Compound  Space group  Functional  Refractive index at 589 nm (perpendicular to the ab plane)  Refractive index at 589 nm (along b)  Refractive index at 589 nm (along a)
InCe$_{2}$Na$_{3}$S$_{6}$  C2/m  r2SCAN shifted to the HSE06 gap  2.10  2.22  2.22